Simulation summary

Within MS0, tetragonal RuSn2 [No. 140] is found to have a density of states within about 0.4 eV of the Fermi energy of 0.636 states/eV per atom.

Within AM05, hexagonal P4Ru6Sc [No. 187] is found to have a density of states within about 0.4 eV of the Fermi energy of 0.486 states/eV per atom.

Zr2AuZn [Fmmm] was studied in SOGGA, where its density of states within about 0.4 eV of the Fermi energy equals 0.910 states/eV per atom.

Within HISS, rhombohedral Zn [No. 166] is found to have a density of states within about 0.4 eV of the Fermi energy of 0.201 states/eV per atom.

Within r²SCAN+rVV10, ZrWO4 [I41/amd] is found to have a density of states within about 0.4 eV of the Fermi energy of 0.652 states/eV per atom.

Within r²SCAN+D3(BJ)-ATM, a neutral Cu-on-Mg antisite in Mg2Pd3Cu3 [Pmmm] (32-atom cell) is found to have a density of states within about 0.4 eV of the Fermi energy of 0.264 states/eV per atom.

Within optB86b-vdW, a neutral H interstitial in Mg9InSn2 [P4/mmm] (24-atom cell) (remark: doubtful) is found to have a density of states within about 0.4 eV of the Fermi energy of 0.349 states/eV per atom.

A platinum atom occupying a copper lattice site (site 2 of 6) in tetragonal Cu15In4 [No. 123] (with 6.67% platinum) was studied in r2SCAN meta-GGA, where its density of states within about 0.4 eV of the Fermi energy equals 0.288 states/eV per atom.

monoclinic Ni6Rh3TaV2 [No. 12] was studied in DFT-LDA, where its density of states within about 0.4 eV of the Fermi energy equals 0.937 states/eV per atom.

Within BEEF-vdW, a neutral scandium-site vacancy in monoclinic HfN4ScZr2 [No. 10] (calculated in a cell of 32 atoms) is found to have a density of states within about 0.4 eV of the Fermi energy of 0.260 states/eV per atom.

An oxygen atom occupying a nitrogen lattice site (site 1 of 7) in rhombohedral Hf3N7Ti4 [No. 160] (with 14.3% oxygen) was studied in rev-vdW-DF2, where its density of states within about 0.4 eV of the Fermi energy equals 0.419 states/eV per atom.

Within LDA (VWN), PtAg [Pmmn] is found to have a density of states within about 0.4 eV of the Fermi energy of 0.476 states/eV per atom.

CuAl2-type BCr2 was studied in r²SCAN+rVV10, where its density of states within about 0.4 eV of the Fermi energy equals 0.743 states/eV per atom.

Within DFT (PBEsol), cubic Mo5Nb3 [No. 229] is found to have a density of states within about 0.4 eV of the Fermi energy of 0.563 states/eV per atom.

A zirconium atom occupying a vanadium lattice site (12-fold site) in tetragonal Se4V5 [No. 87] (site fraction 1/15) was studied in vdW-DF2, where its density of states within about 0.4 eV of the Fermi energy equals 0.735 states/eV per atom.

rhombohedral C7Mo2Ti5 [No. 166] was studied in r²SCAN+SOC, where its density of states within about 0.4 eV of the Fermi energy equals 0.265 states/eV per atom.

Within DFT (PBEsol), orthorhombic CaRhZn [No. 62] is found to have a density of states within about 0.4 eV of the Fermi energy of 0.431 states/eV per atom, an isotropic shear modulus μ (Hill approximation) of 29.80 GPa, a Young's modulus (Voigt–Reuss–Hill average) of 80.04 GPa, a Poisson's ratio (Hill) of 0.343, a longitudinal wave speed c_L in a polycrystal of 4.487 km s⁻¹ and a transverse sound velocity v_t of the polycrystalline aggregate of 2.195 km s⁻¹.

Within r²SCAN+SOC, Hf substituting for Sn in Cu3Sn [P63/mmc] (1 in 6) is found to have a density of states within about 0.4 eV of the Fermi energy of 0.296 states/eV per atom.

Within AM05, a neutral tin-site vacancy in trigonal ordered YCuGe0.5Sn0.5 [No. 156] (calculated in a cell of 24 atoms) is found to have a density of states within about 0.4 eV of the Fermi energy of 0.396 states/eV per atom.

tetragonal Ga2InMg9 [No. 123] was studied in DFT (PBEsol), where its density of states within about 0.4 eV of the Fermi energy equals 0.393 states/eV per atom.

triclinic Ir4O7Se [No. 1] (large pair separation) was studied in r²SCAN+D3(BJ), where its density of states within about 0.4 eV of the Fermi energy equals 0.505 states/eV per atom.

FeCoPt2 [Cmmm] was studied in BEEF-vdW, where its density of states within about 0.4 eV of the Fermi energy equals 0.937 states/eV per atom, its spin polarization near the Fermi level equals -60.16 % and its largest single-site spin moment (m_max) equals 3.025 Bohr magnetons.

A neutral N vacancy in LaSc2NO2 [P-3m1] (24-atom cell) was studied in r2SCAN meta-GGA, where its density of states within about 0.4 eV of the Fermi energy equals 0.340 states/eV per atom.

A neutral Sn vacancy in BaPd2SnSb [P4/nmm] (30-atom cell) was studied in DFT (PBEsol), where its density of states within about 0.4 eV of the Fermi energy equals 0.589 states/eV per atom.